Compound; Space group; Theory; Remark; Highest zone-center phonon [cm⁻¹]
orthorhombic KO5RuSr2; Immm, orthorhombic; PBEsol; "not the ground state; without LO-TO splitting"; 622